First-principles data

DFT (r2SCAN) predicts that Sc incorporated on the Ti sublattice in cubic Ti<sub>3</sub>AlC (Pm-3m, No. 221) (substituted fraction x = 1/24) has a density of states within about 0.4 eV of the Fermi energy of 0.622 states/eV per atom.

optB86b-vdW gives monoclinic Zr<sub>5</sub>C<sub>4</sub>O (C2/m, No. 12) a density of states within about 0.4 eV of the Fermi energy of 0.302 states/eV per atom.

MS-PBEl gives Ga incorporated on the Si sublattice (next to 6 Cr and 4 Si) in tetragonal Cr<sub>3</sub>Si<sub>4</sub> (I4/mmm, No. 139) (substituted fraction x = 1/20) a density of states within about 0.4 eV of the Fermi energy of 0.348 states/eV per atom.

r2SCAN+rVV10 predicts that Au incorporated on the Zn sublattice (site 2 of 2) in tetragonal MgRh<sub>4</sub>Zn<sub>2</sub>Ge (P4/mmm, No. 123) (substituted fraction x = 1/8) has a density of states within about 0.4 eV of the Fermi energy of 0.361 states/eV per atom.

HISS predicts that triclinic Sc<sub>5</sub>SbTe<sub>5</sub> (P-1, No. 2) has a density of states within about 0.4 eV of the Fermi energy of 0.323 states/eV per atom.

DFT (r2SCAN) gives Hf incorporated on the Sc sublattice (site 2 of 5) in tetragonal Mg<sub>3</sub>Sc<sub>12</sub>Zr (P4/mmm, No. 123) (substituted fraction x = 1/24) a density of states within about 0.4 eV of the Fermi energy of 1.445 states/eV per atom.

DFT (PBEsol) predicts that a neutral C interstitial defect in tetragonal La<sub>2</sub>MnRh<sub>4</sub>Ge<sub>3</sub> (P-4m2, No. 115) (supercell size: 30 atoms) (remark: not the ground state) has a density of states within about 0.4 eV of the Fermi energy of 0.631 states/eV per atom, a spin polarization P close to the Fermi level of -4.24 %, a net spin magnetisation per cell of 7.914 μ_B and a maximum site-projected spin moment of 3.178 μ_B.

DFT (r2SCAN) predicts that a neutral Ni vacancy (next to 8 Mn and 4 Ni) in Mn5PtNi6 (Pmmm) (24-atom cell) (remark: doubtful: it relaxed to a cell whose proportions differ from the given one's by over 8%) has a density of states within about 0.4 eV of the Fermi energy of 0.622 states/eV per atom, a spin polarization P close to the Fermi level of -45.60 %, a net spin magnetisation per cell of 46.19 μ_B and a maximum site-projected spin moment of 3.829 μ_B.